Q: What does PBEsol ΔSCF on HSE06 geometries give for an N atom (bonded to 1 Al at 1.90 Å and 3 Ga at 1.95 to 1.96 Å; 3.2 Å from the defect's centre; 1.0 Å into the Al0.25Ga0.75N from the interface at the Ga face (0001) of GaN) at an N vacancy (charge 0; spin moment 1 μB; 1.0 Å into the Al0.25Ga0.75N from the interface at the Ga face (0001) of GaN) in a stack of Al0.25Ga0.75N grown pseudomorphically on GaN(0001) (remark: atoms' shifts narrowly missed their lab check; one small model of the interface; the alloy is an ordered stand-in; the mean of any spin-split line)?
A: The N 1s BE shift vs. the same atom without the defect is -0.15 eV.

Task: estimate the RPBE//rev-vdW-DF2 result for *CHCCCHO → *CHCCCH + *O over Ir(100).
Answer: activation energy from the adsorbed reactant 1.07 eV

Q: What does r²SCAN+rVV10 give for the band of the antisymmetric C-H stretch of CH3 bonded to N (the lower in wavenumber of 2 such; 2 modes per cell) at the reacting site after the step N-H* + Mo(NtBu)2(NMe2)2 → N-Mo(NtBu)2(NMe2)* + HNMe2 on β-Si3N4(0001) with NH2 and NH coverages of 6.0 and 6.0 nm⁻² (1.5 nm² cell) (remark: such values missed their lab check in r2SCAN+rVV10; the product may have lower forms)?
A: The lowest harmonic frequency in the band is 2981 cm^-1 and the max. harmonic freq. in the band is 3005 cm^-1.

Q: What does DFT-HSE06 give for Te on a lattice site adjacent to Se on a lattice site in c-elemental silicon (in its lowest form at each charge)?
A: The hydrostatic strain-induced shift in formation energy for charge state q = +2 at ΔV/V = -1.5%, with EF at the valence band maximum is 169 meV, the hydrostatic strain-induced shift in formation energy for charge state q = +2 at ΔV/V = +1.5%, with EF at the valence band maximum is -166 meV, the E_f(ε) − E_f(0) for charge state q = +2 with EF at the VBM, biaxial strain ε = -2% in the (001) plane, most favorable orientation is 446 meV, the E_f(ε) − E_f(0) for charge state q = +2 with EF at the VBM, biaxial strain ε = +2% in the (001) plane, most favorable orientation is 32 meV, the E_form(ε = -1%) − E_form(ε = 0), uniaxial σ ∥ [110], q = +2, EF = EV, lowest-energy orientation is 172 meV and the E_form(ε = +1%) − E_form(ε = 0), uniaxial σ ∥ [110], q = +2, EF = EV, lowest-energy orientation is -29 meV.

Q: What does r²SCAN molecular dynamics give for a struck In lattice atom in InGaAs2 (indium gallium arsenide) (CuAu-ordered zinc blende structure, bonded to 4 As, 144-atom cell at 0 K, kicked about 3° off [-1-1-1], 67° from pointing at a bonded neighbour, on a line that passes 2.1 Å from the As atom 4.3 Å ahead, one trajectory after a recoil of 9.09 eV) (remark: may be off, as a trajectory didn't conserve energy well)?
A: The ΔE_pot at 8.04 fs (relative to the pristine crystal) is 0.31 eV, the ΔE_pot at 10.99 fs (relative to the pristine crystal) is 0.51 eV, the ΔE_pot at 16.99 fs (relative to the pristine crystal) is 0.95 eV, the ΔE_pot at 23.17 fs (relative to the pristine crystal) is 1.36 eV, the ΔE_pot at 32.79 fs (relative to the pristine crystal) is 1.91 eV and the ΔE_pot at 49.94 fs (relative to the pristine crystal) is 2.92 eV.

Q: What does r²SCAN+rVV10 give for the reaction O-Ni(acac)* + HCOOH → O-Ni(O2CH)* + Hacac (co-reactant's ligand exchange; following O-H* + Ni(acac)2 → O-Ni(acac)* + Hacac; the grafted Ni is bonded to one O and one OH of the surface) on silanol-terminated SiO2(101) in the α-cristobalite structure, αOH = 4.9 OH/nm² (single silanols only) (1.63 nm² cell)?
A: The length of the newly formed Ni-O bond in the product is 2.00 angstrom.

Task: estimate the DFT-r2SCAN result for La on Hf's site next to Mg on Hf's site in HfO2 [Pca21] (in its lowest form at each charge) (remark: its two charges lie on unlike sites or axes; not checked against measurements).
Answer: trap level Et − Ev (0/−) 0.23 eV, pressure dependence of the (0/-1) level above EV, d(ET − EV)/dP -7 meV/GPa and linear pressure coefficient of E_CBM − ε(0/-1) 18 meV/GPa

Task: estimate the r²SCAN on r²SCAN+rVV10 geometries result for the reaction Ge-Se + HF → Ge-F + H-Se of one molecule with one Ge-Se bond in amorphous GeSe (at one 2.4 Å bond picked as typical, with the attacked Ge bonded to 2 Se and 2 Ge, and the leaving Se to 2 Ge at an angle of 96° to the bond) (remark: barely checked against measurements; a learned potential made the glass; probably about 0.2 eV too low, to judge by coupled cluster on molecules; the attacked bond doesn't fully break).
Answer: reaction barrier measured from the free molecule and the empty glass 1.19 eV and ETS − E(lowest state of the molecule beside the bond) 1.43 eV

Q: What does DD-PBE0 on HSE06 geometries give for Bi on Si's site in Si2N2O [Cmc21] (charge -2, spin 1/2, about C1 symmetry, nucleus: O with 2 Si at 1.64 Å, 2.82 Å from the atom with the most spin) (remark: this charge is never the stable one)?
A: The isotropic part of the ¹⁷O hyperfine tensor is -3.92 MHz, the A_dip(¹⁷O) (A∥ = A_iso + 2A_dip) is -1.38 MHz, the eQV_zz/h at the ¹⁷O nucleus is -5.71 MHz and the spin density integrated over the atom's Voronoi cell is 0.025 electrons.

Q: What does B3LYP-D4/C-PCM give for the first transition state encountered when HF and H3O⁺ jointly cleave the Zr-O bond of ZrF3-OZr(OH)3 (a cluster representing ZrO2) in aqueous solution (3 further explicit waters, etchant at 1 mol/L, its parts already together, a path on which the metal first binds the new group; at this point: Zr-F forms and H transfer)?
A: The Zr–O distance to the leaving group is 2.130 angstrom, the magnitude of the imaginary vibrational frequency is 83 cm^-1, the incipient Zr–F bond length is 2.932 angstrom and the entering group–reaction centre–leaving group angle is 69 deg.

Q: What does r²SCAN+rVV10 give for In atom adsorbed on the surface of a freestanding 1T-PtS2 monolayer (remark: not checked against measurements)?
A: The binding energy of the free neutral atom to the sheet (positive if bound) is 1.89 eV.

Q: What does DD-r²SCAN give for an Ir substitutional on Ti in tetragonal strontium titanium oxide (net spin 1 μB at charge 0 and 0 μB at charge -1) (remark: depends on the cell's size; may include a distortion of the host itself)?
A: The mass-weighted displacement ΔQ between charge states 0 and -1 is 1.39 amu^½ Å and the peak atomic displacement for the 0/-1 charge-state pair is 0.06 angstrom.

Q: What does DFT-HSE06 give for S on N's site with added H near the interface of Si3N4 on the polar faces of GaN (3.9 Å into the GaN from interface 1, the Ga face, (0001), of GaN against Si3N4) (remark: one site in one model; not checked against measurements)?
A: The reaction energy ΔE of passivation by atom exchange with H2 molecules, for a Fermi level in the middle of the GaN band gap (ΔE < 0 if exothermic) is 0.90 eV.

Q: What does r²SCAN+rVV10 give for the band of the rock of CH3 bonded to C (the highest in wavenumber of 3 such; one mode per cell) at the reacting site after the step O-AlMe(OiPr)* + H2O → O-Al(OH)(OiPr)* + CH4 (earlier: AlMe2(OiPr) monomer binds at O-H and loses Me as CH4) on amorphous InGaZnO4 surface with 6.9 OH groups per nm² (1.2 nm² cell) (remark: one small patch, and a learned potential made the glass; the product may have lower forms)?
A: The portion of the band attributable to the stated motion is 69 %.

Q: What does DD-r²SCAN give for an O vacancy adjacent to a Ca substitutional on Ga in β-gallia [C2/m] (on the O site with 3 Ga neighbours at a mean 1.91 Å and the Ga site with 6 O neighbours at a mean 2.00 Å, net spin 1 μB at charge +2 and 0 μB at charge +1, in a metastable form at charge +2)?
A: The trap level Et − Ev (2+/+) is 1.02 eV and the trap depth Ec − Et (2+/+) is 4.52 eV.

Task: estimate the LAK on r²SCAN geometries result for an O atom (bonded to 4 In; 3.17 Å from the defect) at interstitial H (charge -1; as H on metal; nearest metals In at 1.9 Å, In at 2.7 Å, In at 2.9 Å, In at 3.1 Å and In at 3.2 Å) in amorphous In2O3 (remark: such values missed their lab check; a learned potential made the glass; usually not the lowest form at this charge).
Answer: ¹⁷O quadrupole coupling constant (C_Q) -1.70 MHz

Q: What does PBEsol ΔSCF on r²SCAN+rVV10 geometries give for a Cl atom (in ClMoO2; bonded to Mo, and to Zn of the surface) of reacted MoO2Cl2 (split into ClMoO2 (on O and Zn) and Cl (on Zn)) on adsorbate-free wurtzite-type ZnO(10-10) (coverage 0.75 per nm²) (remark: not checked against measurements; other products may be lower)?
A: The Cl 2p3/2 XPS chemical shift referenced to the Cl atom bonded to Mo in the free MoO2Cl2 molecule is -2.70 eV.

Task: estimate the rev-vdW-DF2//r²SCAN+rVV10 result for the reaction Hf* + F* + H2O(g) → Hf(OH)* + HF(g) at a top Hf atom (originally bonded to 6 F; already out on the surface, 6.3 Å from its lattice site) on fluorinated (-111) facet of m-HfO2 carrying 18.3 F per square nanometre (in a rebuilt form of the surface, 1.31 nm² cell) (remark: not checked against measurements; the surface has many rebuilt forms, and lower ones may exist; the surface is metastable, as it has a lower form).
Answer: reaction energy of ligand uptake 0.50 eV

Q: What does r²SCAN+rVV10 give for the reaction Si-O + HBr → Si-Br + H-O of one molecule with one Si-O bond in non-crystalline silicon oxycarbide containing 9 atom % C but no H (simulation cell Si42C10O64) (at one 1.66 Å bond picked as typical, with the attacked Si bonded to 3 O and 1 C, and the leaving O to 2 Si at an angle of 129° to the bond) (remark: this method missed its lab check on reaction energies; the glass is a bond-switching model; the attacked bond doesn't fully break)?
A: The energy change on reaction, starting from the free gas and the gas-free glass (negative when favoured) is 1.57 eV.

Q: What does DFT-r2SCAN give for a Si vacancy near the interface of Si2N2O on Si(001) (0.9 Å into the Si from interface 1, at a site bonded to 2 N + 2 Si) (remark: one site in one model; a nearby site is lower; a lower state of another sort isn't counted; includes a wider rearrangement of the stack; the carrier is trapped on other atoms nearby; its rebonding leaves an atom further out short of a bond; not converged with the cell's size; the same calculation in HSE06 missed its lab check)?
A: The Hubbard U of the defect level, U_eff, with q = -2 as the middle charge state is 0.46 eV.

Q: What does RPBE on r²SCAN geometries give for amorphous Ir45Ta55 with one added Ag atom (relaxed from the largest voids, mean over sites) (remark: not checked against measurements; a learned potential made the glass)?
A: The heat of solution relative to bulk Ag is 1.19 eV.

Q: What does PBEsol + non-self-consistent spin-orbit coupling on rescaled r²SCAN geometries give for a free-standing 3.95 nm thick (111) film of Rh [Fm-3m] (18 atomic layers) (remark: functionals differ widely on its moments)?
A: The g(EF), electronic density of states per atom at the Fermi level is 1.31 states/(eV atom).

Q: What does B2GP-PLYP-D3(BJ)//ωB97X-D3(BJ) give for the polar dissociation of an isolated Cr(CO)5(PH3) molecule to Cr(CO)5⁻ and PH3⁺ by electron impact (remark: not checked against measurements; spin-contaminated)?
A: The reaction threshold energy from thermochemistry at 0 K is 9.80 eV.

Task: estimate the DFT (LDA) result for layered hexagonal (held flat) ZnO with Ga on 4.17% of the cation sites and compensating vacancies on 2.08% of the cation sites (stress-free, one quasi-random Zn45Ga2O48 cell) (remark: not checked against measurements).
Answer: energy relative to the wurtzite-type (B4) structure 106.7 meV per formula unit

Q: What does DFT (LDA) give for the 8-formula-unit perovskite SrZrO3 cell containing 1 Sc and 1 Ta in place of Zr atoms (lowest arrangement found, stress-free, space group P-1, pseudocubic axes a ≤ b ≤ c) (remark: the same calculation in PBEsol on the r2SCAN+rVV10 structure missed its lab check)?
A: The high-frequency dielectric constant along a is 4.67, the optical dielectric constant along the b axis is 4.70 and the ε^∞_cc is 4.71.

Q: What does binary-encounter-Bethe (BEB) theory on G0W0 levels//ωB97X-D3(BJ) give for gaseous Zr(OMe)2 (name: dimethoxozirconium) (remark: not checked against measurements; a ground state's spin is unsure; spin-contaminated)?
A: The total electron ionization cross section at 8 eV is 1.15 Å², the total electron ionization cross section at 10 eV is 2.14 Å², the total electron ionization cross section at 12 eV is 3.21 Å², the total electron ionization cross section at 15 eV is 4.94 Å², the total electron ionization cross section at 20 eV is 8.07 Å² and the total electron ionization cross section at 30 eV is 12.2 Å².

Q: What does PBEsol on r²SCAN geometries give for an extra Co atom in amorphous Si4O5N2 (charge +1, Fermi level at mid-gap, mean over cells' lowest sites) (remark: not checked against measurements; a learned potential made the glass)?
A: The heat of solution relative to bulk Co is 2.70 eV and the solution energy referenced to the isolated Co atom is -3.12 eV.

Task: estimate the r²SCAN+rVV10//rev-vdW-DF2 result for SiBrCl adsorbed on Mo/Si-terminated tetragonal MoSi2(110) (remark: the same calculation in rev-vdW-DF2 missed its lab check; some starts fell apart, so it may be short-lived).
Answer: formation energy ΔEf with respect to gaseous HCl, SiH4, HBr and H2 -2.98 eV

Task: estimate the transition-state theory on PBEsol with r²SCAN+rVV10's prefactor result for one W adatom at the triangular-microfaceted B step of the Mg(0001) surface (remark: the same calculation in r2SCAN+rVV10 missed its lab check on barriers; the adatom is metastable, as it's lower once it enters or rearranges the surface; functionals disagree on its spin; the prefactor is assumed, and may be tenfold off; only a scale, as the barrier is under 3 kT).
Answer: single-path hop rate of a step-attached adatom along the step foot at 250 °C 1.3e+11 s⁻¹ and single-path hop rate of a step-attached adatom along the step foot at 400 °C 2.1e+11 s⁻¹

Q: What does r²SCAN+rVV10 give for the ligand transfer F* + GaCl3 → Cl* + GaFCl2, which hands Cl to a top In atom (originally bonded to 6 F) on (01-12) surface of InF3 (1.17 nm² cell) (remark: not checked against measurements)?
A: The E_ads of the reactant prior to reaction (more negative = stronger binding) is -1.81 eV, the net reaction energy including product desorption, relative to the separated reactants is 0.03 eV, the energy of the adsorbed products relative to the separated reactants, before desorption is -1.19 eV and the desorption energy of the gaseous reaction product is 1.22 eV.

Task: estimate the PBEsol ΔSCF on r²SCAN geometries result for Te on P's site next to a vacancy of P in zinc-blende GaP [F-43m] (charge +2, atom: Ga with 2 P at 2.41 Å, 1 Ga at 2.80 Å and 1 Te at 2.82 Å, 1.8 Å from the defect) (remark: such values missed their lab check, which had only other elements; one k-point can split like atoms by about 0.3 eV).
Answer: ΔBE(Ga 2p) vs. defect-free bulk 0.48 eV

Q: What does r²SCAN molecular dynamics give for a struck S lattice atom in WS2 (tungsten(IV) sulfide) (2H polytype, bonded to 3 W, 150-atom cell at 0 K, at r2SCAN+rVV10's lattice, kicked along [-0.18 -0.82 1 0.12], 50° from pointing at a bonded neighbour, on a line that passes 0.8 Å from the W atom 3.9 Å ahead, one trajectory after a recoil of 11.9 eV) (remark: an atom ends near the limit at which its site counts as vacant)?
A: The residual S vacancy count is 1 and the residual W vacancy count is 0.00.